## C2 adsorbed on Al/Cu-terminated θ-CuAl2(101)
rev-vdW-DF2 results
remark: the surface itself rearranges
minimum adsorbate–surface C–Cu distance: 2.03 Å
minimum adsorbate–surface C–Al distance: 2.01 Å
d_C–C of the adsorbed species: 1.32 Å